DFT results

formula, symmetry, functional, net magnetic moment μ [μ_B/atom]
GdAsO4, I41/amd, HSE06, 1.2